Simulation summary

RhRbCs2F6 [No. 148], +2.25% shear deformation between [11-20] and [0001]; r2SCAN (remark: doubtful: this method may have relaxed the cell to another structure than the given one); wavenumber of the lowest-lying optical phonon at the Brillouin zone centre (negative if imaginary) 21.61 cm^-1; orientationally averaged electronic relative permittivity ε_r,∞ 2.410
GaAgMg2S4 [No. 121]; LDA; V/N 21.2 A^3/atom
Ag3VS2Se2 [Cmm2]; SevenNet-0 (machine-learned potential) (remark: without LO-TO splitting); top zone-centre optical mode 387 cm^-1
Ru2Ta2CN [No. 6]; r²SCAN+SOC; heat of formation -0.27 eV/atom